Computed values

AM05 gives a neutral Ta vacancy in trigonal TaGe₂ (space group No. 153) (cell size N_atoms = 27) a density of states within about 0.4 eV of the Fermi level of 0.337 states/eV per atom. HISS predicts that Ga substituting for Si (site 3 of 5) in Ge2Si5C5 (space group P3m1) (1 in 20) has a density of states within about 0.4 eV of the Fermi level of 0.079 states/eV per atom. GGA-PBEsol gives hexagonal AgIn (space group No. 191) a density of states within about 0.4 eV of the Fermi level of 0.357 states/eV per atom. GAM predicts that Fe-site Ru (site 5 of 5) in trigonal Fe₅Co₇ (space group No. 156) (6.67% Ru doping) has a density of states within about 0.4 eV of the Fermi level of 1.121 states/eV per atom, a spin polarisation near the Fermi level of -67.59 %, a net spin moment of the cell of 72.37 μB and a largest spin moment on one atom of 2.667 μB. HSE06+D3(BJ) predicts that a neutral Ta-on-Hf antisite defect in trigonal HfTaSe₃Te (space group No. 156) (cell size N_atoms = 24) has a density of states within about 0.4 eV of the Fermi level of 0.380 states/eV per atom. r²SCAN gives Mn-site Co in tetragonal BaMnRhP₂ (space group No. 119) (1/5 substitution) a density of states within about 0.4 eV of the Fermi level of 0.457 states/eV per atom. optB88-vdW gives Li substituting for Ga in HfNiGa (space group P-62m) (1 in 9) a density of states within about 0.4 eV of the Fermi level of 0.490 states/eV per atom. r²SCAN predicts that WPt3Ag2 (space group P4/mmm) has a density of states within about 0.4 eV of the Fermi level of 0.571 states/eV per atom. r²SCAN gives a neutral Zr-on-Pd antisite defect (site 3 of 4) in tetragonal MgZr₂Pd₉ (space group No. 123) (cell size N_atoms = 24) a density of states within about 0.4 eV of the Fermi level of 0.421 states/eV per atom. HSE03 gives Sr-site Ba in tetragonal SrGaSi (space group No. 109) (1/10 substitution) a density of states within about 0.4 eV of the Fermi level of 0.366 states/eV per atom. vdW-DF3-opt1 gives As substituting for Sb in Hf3Ti7Ga3Sb3 (space group P-62m) (1 in 6) a density of states within about 0.4 eV of the Fermi level of 0.751 states/eV per atom. r²SCAN predicts that a neutral Ge-on-Zn antisite defect in tetragonal SrMgZnGe₂ (space group No. 119) (cell size N_atoms = 25) has a density of states within about 0.4 eV of the Fermi level of 0.324 states/eV per atom. HSE predicts that CdPd8Te6 (space group Cm) (close pair) has a density of states within about 0.4 eV of the Fermi level of 0.384 states/eV per atom. r²SCAN+rVV10 gives neutral H at an interstitial site in monoclinic NiB (space group No. 15) (cell size N_atoms = 32) a density of states within about 0.4 eV of the Fermi level of 0.428 states/eV per atom. GGA-PBEsol predicts that TmPd2In (space group Fm-3m) has a density of states within about 0.4 eV of the Fermi level of 2.078 states/eV per atom, a spin polarisation near the Fermi level of -75.49 % and a largest spin moment on one atom of 1.454 μB. r²SCAN gives a neutral Pt vacancy in tetragonal Ti₂RhPtCu₂Al₂ (space group No. 115) (cell size N_atoms = 32) a density of states within about 0.4 eV of the Fermi level of 0.590 states/eV per atom.